Simulation summary

Formula  Case  Functional  Remark  Activation barrier from the separately adsorbed reactants [eV]
reaction Ru(acac)2(CO)2* + O* → Ru(acac)(CO)2* + CH3C(O)2CHC(CH3)O* on Ru(0001) precovered with 7.5 O per nm²  1.59 nm² cell, acac: acetylacetonate  RPBE//rev-vdW-DF2  the barrier may be too low, as DFT didn't follow the whole path; DFT didn't follow the whole path  2.37